DFT results

According to r2SCAN+rVV10, the etch step *InCl + HCl(g) → *InCl-Cl + H (on 1 As) (HCl splitting its H-Cl bond; once the site has reacted with 1 HCl) on clean In0.5Ga0.5As(110) (in-plane cell area of 1.46 nm²) (remark: not checked against measurements; a higher saddle may lie on the way; the alloy is an ordered stand-in; the saddle covers only a later part of the step) has an activation barrier (from the adsorbed state) of 0.22 eV and a transition-state energy (relative to the separated reactants) of -0.44 eV.
According to r2SCAN+rVV10, the ligand transfer O* + WOF4 → O-WOF3* + F*, which hands F to a top Hf atom (originally bonded to 6 O) on clean monoclinic HfO2(-111) surface (cell area 1.31 nm²) (remark: not checked against measurements; a higher saddle may lie on the way; the saddle covers only part of the step; the saddle may be that of another motion) has an activation barrier (from the adsorbed state) of 0.44 eV, a transition-state energy (relative to the separated reactants) of -2.90 eV and a reverse barrier of 0.17 eV.
According to HSE06-D3(BJ)//r2SCAN+rVV10, the reaction NH3(g) → NH2* + H* (dissociative adsorption; NH2 goes to the Ga atom and H to the N atom) at two bonded surface atoms (bare Ga and bare N) on clean GaN(10-10) under +1.5% biaxial strain (surface supercell of 1.35 nm²) (remark: r2SCAN+rVV10 missed its lab check on barriers) has an activation barrier (from the adsorbed state) of 0.80 eV, a transition-state energy (relative to the separated reactants) of -0.79 eV and a reverse barrier of 1.19 eV.
At the HSE06-D3(BJ)//r2SCAN+rVV10 level, the reaction O-H* + Ta(NMe2)5 → O-Ta(NMe2)4* + HNMe2 (first ligand exchange) on hydroxylated bixbyite In2O3(111) with 3.4×10¹⁴ cm⁻² bridging OH groups (surface supercell of 1.78 nm²) (remark: r2SCAN+rVV10 missed its lab check on barriers; a barrierless path may exist) shows an activation barrier (from the adsorbed state) of 0.16 eV and a transition-state energy (relative to the separated reactants) of -1.37 eV.
At the rev-vdW-DF2//r2SCAN+rVV10 level, the reaction O-H* + AsCl3 → O-AsCl2* + HCl (first ligand exchange) on α-cristobalite SiO2(101) surface with 4.9 single silanol groups/nm² (simulation cell of area 1.63 nm²) (remark: r2SCAN+rVV10 missed its lab check on barriers) shows an activation barrier (from the adsorbed state) of 0.83 eV, a transition-state energy (relative to the separated reactants) of 0.31 eV, a reverse barrier (from the adsorbed products) of 0.41 eV and an overall barrier (largest rise from any state to a later one, desorption included) of 0.83 eV.
At the rev-vdW-DF2//r2SCAN+rVV10 level, the etch step (*Si)2SiCl2 + HCl(g) → (*Si)SiCl3 + *SiH (HCl breaking the Si-Si back bond; once the site has reacted with 1 Cl2) on Cl-terminated Si0.5Ge0.5(100)-(2×1) with one Cl per dimer atom (reactant geometry at Si: r(Si–Cl) = 2.04, 2.06 Å and r(Si–Si) = 2.33, 2.33 Å, scissile bond 2.33 Å, A_cell = 1.22 nm²) (remark: r2SCAN+rVV10 missed its lab check on barriers; includes the strain of a crowded layer; one random arrangement of the alloy) shows an activation barrier (from the adsorbed state) of 1.71 eV, a transition-state energy (relative to the separated reactants) of 1.55 eV, a reverse barrier of 2.08 eV and an overall barrier (largest rise from any state to a later one) of 1.71 eV.
According to r2SCAN+rVV10, the etch step Br2(g) → Br (on 1 N and 1 Si) + Br (on 1 Si) (Br2 breaking its Br-Br bond) on bare β-Si3N4(0001) (1.50 nm² cell) (remark: not checked against measurements; a lower path may exist; the surface is metastable, as it has a lower form) has an activation barrier (from the adsorbed state) of 0.57 eV, a transition-state energy (relative to the separated reactants) of -0.91 eV and a reverse barrier of 0.93 eV.
According to rev-vdW-DF2//r2SCAN+rVV10, the ligand transfer F* + GaCl3 → Cl* + GaFCl2, which hands Cl to a top Al atom (originally bonded to 2 O and 2 F) on fluorinated α-Al2O3(0001) with 10.2×10¹⁴ F/cm² (cell area 1.37 nm²) (remark: r2SCAN+rVV10 missed its lab check on barriers; a higher saddle may lie on the way; the starting site has a lower form) has an activation barrier (from the adsorbed state) of 0.50 eV, a transition-state energy (relative to the separated reactants) of -0.40 eV and a reverse barrier (from the adsorbed products) of 0.16 eV.
At the HSE06-D3(BJ)//r2SCAN+rVV10 level, the etch step (*Ge)(*GeH)2GeBr + HF(g) → (*Ge)(*GeH)GeBrF + *GeH2 (HF breaking the Ge-Ge chain bond) on hydrogen-terminated germanium (110) with one Ge-H bond per top-layer atom (in-plane cell area of 1.36 nm²) (remark: r2SCAN+rVV10 missed its lab check on barriers) shows an activation barrier (from the adsorbed state) of 2.66 eV, a transition-state energy (relative to the separated reactants) of 2.40 eV and a reverse barrier of 1.21 eV.
At the RPBE//r2SCAN+rVV10 level, the etch step (*Si)2(*SiH)SiH + Br(g) → (*Si)2(*SiH)Si• + HBr(g) (Br• taking H) on dimerized Si(100)-(2×1) with one terminal Si-H bond per dimer atom (in-plane cell area of 1.18 nm²) (remark: r2SCAN+rVV10 missed its lab check on barriers; a barrierless path may exist; a lower path may exist; semilocal DFT tends to lower or remove radicals' barriers; the saddle may be that of another motion) shows an activation barrier (from the start of the path) of 0.02 eV.
At the rev-vdW-DF2//r2SCAN+rVV10 level, the etch step (*O)SiF3 + HCl(g) → *OH + SiClF3(g) (HCl breaking the last Si-O back bond; once the site has reacted with 2 HF; the site also has a dative bond to *NH2) on non-crystalline Si2N2O with functional groups at areal densities of 1.7 nm⁻² (NH2), 3.4 nm⁻² (OH) and 3.4 nm⁻² (NH) (at the Si that loses its 1.77 Å bond, starting from F at 1.64, 1.64, 1.67 Å, N at 1.75 Å and O at 1.77 Å, 1.18 nm² surface cell) (remark: r2SCAN+rVV10 missed its lab check on barriers; a higher saddle may lie on the way; a proton is already shared or passed in the adsorbed state; its edge-sharing tetrahedra may be unusually reactive; one patch of a glass that a learned potential made; one site of one small amorphous model; other bonds change too; the reference surface relaxed to a lower form; the surface is metastable, as it has a lower form) shows an activation barrier (from the adsorbed state) of 2.75 eV.
At the HSE06-D3(BJ)//r2SCAN+rVV10 level, the reaction Te (adatom) + As (top layer) → Te (top layer) + As (adatom) (an adatom's exchange into the top layer) on clean (110) surface of InAs (surface supercell of 1.57 nm²) (remark: not checked against measurements) shows an activation barrier of 0.67 eV and a reverse barrier of 0.51 eV.